First-principles data

Calculations on the Pd<sub>3</sub>AsSe(001) surface [C2/m] (12.8 Å film) with DFT-r2SCAN yield a specific surface energy of 0.51 J m-2.

With DFT-r2SCAN, we obtain for the beta-wolfram(110) surface (11.6 Å film) a theoretical band gap of 0.00 eV. In experiments on bulk W (β, Pm-3n), the band gap is 0 eV (a metal, no gap).

Calculations on an isolated sheet of Th<sub>2</sub>S<sub>2</sub>SeH<sub>2</sub> [R-3m] (3 layers) with rVV10 yield an electron affinity (EA) of 4.64 eV.

With PET-MAD-S 1.6 (machine-learned potential), we obtain for silicon at the aluminum position (site 4 of 7) in Ru<sub>2</sub>Pt<sub>5</sub>AgAl<sub>7</sub> [Cm] (1 in 21) a ΔE<sub>sub</sub> of 0.07 eV.

With AK13, we obtain for Ti substituting for Y (site 2 of 3) in Y3Sc2InN6 [Cm] (1 in 6) a theoretical largest eigenvalue gap in the neighborhood of the Fermi level of 1.199 eV and a theoretical energy gap between occupied and unoccupied states of 0.000 eV.

With DFT-r2SCAN, we obtain for the Au<sub>8</sub>Zn<sub>2</sub>Sn(001) surface [C2/m] (12.8 Å film) a WF of 4.79 eV.

Calculations on the CaAuCuGe<sub>2</sub>(100) surface [I-4m2] (6.3 Å film) with DFT-HSE06 (remark: doubtful: it includes the strain energy of another functional's geometry) yield a specific surface energy of 0.97 J m-2.

With rVV10, we obtain for phosphorus at the germanium position in GeAs<sub>2</sub>Te<sub>4</sub> [R-3m] (1 in 4) (remark: doubtful) a ΔE<sub>sub</sub> of 1.03 eV.

With GAM, we obtain for ordered Pt<sub>5</sub>In<sub>2.5</sub>Ga<sub>0.5</sub> [P2/m] a volume of 17.2 Å³ per atom.

With r2SCAN+rVV10, we obtain for CrPO<sub>5</sub> [P4/n] (remark: doubtful) a unit-cell parameter c of 4.433 Å.

Calculations on the Ti<sub>6</sub>ZnTe<sub>2</sub>(10-10) surface [P-62m] (18.3 Å film) with DFT-PBEsol yield a WF of 3.72 eV.

Calculations on the YHfNi(101) surface [P4/nmm] (14.6 Å film) with DFT-r2SCAN yield an avg. NN distance r<sub>NN</sub> of 2.601 Å, a slab thickness between the outermost nuclei of 13.11 Å and a shortest interatomic distance of 2.511 Å.

With DFT-PBEsol, we obtain for W<sub>3</sub>Cr [Fm-3m] an elastic stiffness coefficient c<sub>44</sub> of 132.0 GPa, a ν<sub>VRH</sub> of 0.297, an aggregate compressional wave velocity V<sub>P</sub> of 5.414 km/s, a transverse wave speed c<sub>T</sub> in a polycrystalline solid of 2.909 km/s and a Debye temperature from elastic constants of 395.1 K.

With DFT-HSE06, we obtain for TiSiC<sub>2</sub> [Pmc2<sub>1</sub>] a theoretical largest eigenvalue gap in the neighborhood of the Fermi level of 1.395 eV and a theoretical energy gap between occupied and unoccupied states of 1.395 eV.

With DFT-r2SCAN, we obtain for Co2PtNi6 [C2/m] (remark: doubtful: it includes the strain energy of another functional's geometry) a formation energy of -0.03 eV atom⁻¹.

With DFT-HSE06, we obtain for ordered Mg<sub>0.5</sub>Hg<sub>0.5</sub>Se<sub>0.75</sub>S<sub>0.25</sub> [Pm] a theoretical band gap of 1.51 eV.